DFT results

Q: What does r2SCAN give for YRh2PtB (P4/mmm) (on the lattice of LaRh2PtB)?
A: The mean density of states in a window of roughly ±0.2 eV centred on EF is 0.063 states/eV per atom.

Task: estimate the HSE06 result for PrScSi (I4/mmm, no. 139).
Answer: mean density of states in a window of roughly ±0.2 eV centred on EF 0.313 states/eV per atom, spin polarization near the Fermi level 46.66 % and largest on-site spin moment 2.252 μB

Q: What does vdW-DF3-opt2 give for BaCuP (P63/mmc)?
A: The mean density of states in a window of roughly ±0.2 eV centred on EF is 0.163 states/eV per atom.

Q: What does PBEsol give for Sc2ZrPt3 (Immm, no. 71)?
A: The mean density of states in a window of roughly ±0.2 eV centred on EF is 0.522 states/eV per atom, the G_VRH is 47.42 GPa, the Hill-averaged Young's modulus is 128.9 GPa, the Voigt-Reuss-Hill Poisson ratio ν_VRH is 0.359, the isotropic aggregate VP is 4.321 km/s and the vt (polycrystal) is 2.027 km/s.

Task: estimate the HISS+SOC result for BaAl2Sn3 (P6/mmm, no. 191) (remark: doubtful: the k-mesh, or the interpolation on it, may be too coarse).
Answer: mean density of states in a window of roughly ±0.2 eV centred on EF 0.406 states/eV per atom

Task: estimate the HSEsol result for gamma-iron disilicide ((111)-plane biaxial strain: +1%, cell clamped out of plane).
Answer: mean density of states in a window of roughly ±0.2 eV centred on EF 0.680 states/eV per atom, average vF 5.344 10⁵ m/s, energy difference ΔE with respect to the unstrained lattice 3.158 meV atom⁻¹ and ⟨σ∥⟩ (tension positive) 4.037 GPa

Task: estimate the SCAN result for Ni2AgSb (Fm-3m, no. 225) (keeping the Ni2CuSb lattice).
Answer: mean density of states in a window of roughly ±0.2 eV centred on EF 0.425 states/eV per atom, average vF 7.473 10⁵ m/s and largest on-site spin moment 0.000 μB

Q: What does r2SCAN give for HfTaW2C4 (Cmmm, no. 65) (keeping the HfTaNb2C4 lattice)?
A: The mean density of states in a window of roughly ±0.2 eV centred on EF is 0.365 states/eV per atom.

Task: estimate the BEEF-vdW result for Pb4SiGe5 (Cm, no. 8).
Answer: mean density of states in a window of roughly ±0.2 eV centred on EF 0.166 states/eV per atom

Q: What does r2SCAN+rVV10 give for Fe5Ge (Cmmm, no. 65)?
A: The mean density of states in a window of roughly ±0.2 eV centred on EF is 0.547 states/eV per atom, the spin polarization near the Fermi level is -40.46 % and the largest on-site spin moment is 2.805 μB.

Task: estimate the LAK result for PdSbSe (Pmn21).
Answer: mean density of states in a window of roughly ±0.2 eV centred on EF 0.473 states/eV per atom

Task: estimate the HSE03+SOC result for HfPd (Pmma, no. 51).
Answer: mean density of states in a window of roughly ±0.2 eV centred on EF 0.576 states/eV per atom and average vF 4.536 10⁵ m/s

Task: estimate the r2SCAN result for MnP-type NiSi (Pnma) (+4.5% biaxial strain in the (001) plane).
Answer: mean density of states in a window of roughly ±0.2 eV centred on EF 0.235 states/eV per atom, energy difference ΔE with respect to the unstrained lattice 42.22 meV atom⁻¹ and ⟨σ∥⟩ (tension positive) 11.85 GPa

Q: What does r2SCAN+SOC give for Heusler MgNi2Sb?
A: The mean density of states in a window of roughly ±0.2 eV centred on EF is 0.399 states/eV per atom.

Task: estimate the r2SCAN+SOC result for TiIn (P4/mmm, no. 123).
Answer: mean density of states in a window of roughly ±0.2 eV centred on EF 0.701 states/eV per atom, average vF 4.095 10⁵ m/s, Drude plasma energy ħω_p averaged over directions 4.262 eV, Drude plasma frequency for light polarized in the basal plane 4.599 eV, Drude plasma frequency for light polarized along c 3.493 eV and product of resistivity and electron mean free path, averaged over directions 12.22 10⁻¹⁶ Ω m²

Q: What does WC give for Ti4C2SiSn (P-6m2)?
A: The mean density of states in a window of roughly ±0.2 eV centred on EF is 0.413 states/eV per atom.

Q: What does PBEsol give for zirconium monoarsenide (ZrAs) (P6_3mc, no. 186)?
A: The mean density of states in a window of roughly ±0.2 eV centred on EF is 1.742 states/eV per atom, the average vF is 1.631 10⁵ m/s, the Drude plasma energy ħω_p averaged over directions is 2.985 eV, the Drude plasma frequency for light polarized in the basal plane is 2.983 eV, the Drude plasma frequency for light polarized along c is 2.990 eV and the product of resistivity and electron mean free path, averaged over directions is 10.50 10⁻¹⁶ Ω m².

Task: estimate the PBEsol result for PtCu3 (Pm-3m, no. 221) ((001) plane strained biaxially by +1.2%).
Answer: mean density of states in a window of roughly ±0.2 eV centred on EF 0.473 states/eV per atom, energy difference ΔE with respect to the unstrained lattice 1.598 meV atom⁻¹ and ⟨σ∥⟩ (tension positive) 1.847 GPa

Task: estimate the PBEsol result for Zr3Au (P4/mmm) (on the lattice of Nb3Au).
Answer: mean density of states in a window of roughly ±0.2 eV centred on EF 1.065 states/eV per atom, average vF 3.653 10⁵ m/s, Drude plasma energy ħω_p averaged over directions 5.714 eV, Drude plasma frequency for light polarized in the basal plane 6.104 eV, Drude plasma frequency for light polarized along c 4.841 eV and product of resistivity and electron mean free path, averaged over directions 7.166 10⁻¹⁶ Ω m²

Task: estimate the LDA result for Nb4C2PS (P-6m2, no. 187).
Answer: mean density of states in a window of roughly ±0.2 eV centred on EF 0.413 states/eV per atom

Q: What does AM05 give for Nb2PtAl3 (Cmmm) (+2% biaxial strain in the (001) plane)?
A: The mean density of states in a window of roughly ±0.2 eV centred on EF is 0.442 states/eV per atom.

Q: What does AM05 give for CGe2Si7 (R3m, no. 160)?
A: The mean density of states in a window of roughly ±0.2 eV centred on EF is 0.062 states/eV per atom.

Q: What does optB86b-vdW give for Ti3C2N (I4/mmm, no. 139)?
A: The mean density of states in a window of roughly ±0.2 eV centred on EF is 0.272 states/eV per atom.

Q: What does PBEsol give for Ba4Pt (Pm-3m, no. 221)?
A: The mean density of states in a window of roughly ±0.2 eV centred on EF is 0.763 states/eV per atom, the G_VRH is 11.17 GPa, the Hill-averaged Young's modulus is 28.19 GPa, the elastic constant C11 is 37.60 GPa, the elastic constant C12 is 10.78 GPa and the elastic constant C44 is 9.89 GPa.